Formula & Space group & System & Functional & Result \\
\hline
HfZrMnFe intermetallic & F$\bar{4}$3m, no. 216 & neutral Zr on the Hf site, 32-atom supercell & rMS-RPBEl & DOS within ~0.4 eV of E$_F$ 0.846 states/eV per atom; net spin magnetisation per cell 0.000 Bohr magnetons; largest local spin magnetic moment μ$_{spin}$ 0.000 Bohr magnetons \\
YPd$_4$Au$_3$ intermetallic & Pmma, no. 51 & - & HISS & DOS within ~0.4 eV of E$_F$ 0.224 states/eV per atom \\
tungsten titanium oxide (WTi$_3$O$_8$) & Immm, no. 71 & neutral Ti vacancy defect (site 2 of 2), 36-atom supercell & PBEsol & DOS within ~0.4 eV of E$_F$ 0.363 states/eV per atom; net spin magnetisation per cell 0.000 Bohr magnetons; largest local spin magnetic moment μ$_{spin}$ 0.000 Bohr magnetons \\
Pd5CuSe8 & I-4m2 & neutral Se vacancy (next to 1 Cu and 3 Pd), 28-atom cell & r²SCAN+SOC & DOS within ~0.4 eV of E$_F$ 0.476 states/eV per atom \\
Sn$_6$AsTe$_3$S$_2$ & C2/m, no. 12 & Bi-on-Sn substitution (site 1 of 2), 1 out of 18 & PBEsol & DOS within ~0.4 eV of E$_F$ 0.282 states/eV per atom \\
TiV$_2$Ru intermetallic & F$\bar{4}$3m, no. 216 & - & LAK & DOS within ~0.4 eV of E$_F$ 1.134 states/eV per atom \\
TiV$_2$Mn intermetallic & Immm, no. 71 & - & mBEEF & DOS within ~0.4 eV of E$_F$ 0.969 states/eV per atom \\
rock salt TiN & Fm$\bar{3}$m, no. 225 & Sb-on-Ti substitution, 1 out of 27 & r2SCAN & DOS within ~0.4 eV of E$_F$ 0.392 states/eV per atom \\
A15 PdTi$_3$ & - & Pt-on-Pd substitution, 1 out of 8 & r2SCAN & DOS within ~0.4 eV of E$_F$ 1.237 states/eV per atom \\
Al$_2$CuIr$_2$MnZr$_2$ & P$\bar{4}$m2, no. 115 & - & vdW-DF-cx & DOS within ~0.4 eV of E$_F$ 0.508 states/eV per atom \\
Hf5SnSb2 & C2/c & - & HSE06 & DOS within ~0.4 eV of E$_F$ 0.549 states/eV per atom \\
PdRh2Se4 & Fd-3m & Ru substituting for Rh, 25% Ru & WC & DOS within ~0.4 eV of E$_F$ 0.601 states/eV per atom \\